First-principles data

* HfO₂ in the polar orthorhombic Pca2₁ phase with Y on 6.25% of the cation sublattice, layered by filling adjacent cation planes ⊥ b in turn, and charge-compensating vacancies on 1.56% of O sites, Hf₃₀Y₂O₆₃ cell at its equilibrium lattice parameters: r²SCAN+rVV10 Z*(Y), mean 3.96 e, Z*(Hf), mean 5.17 e, Z*(O), mean -2.59 e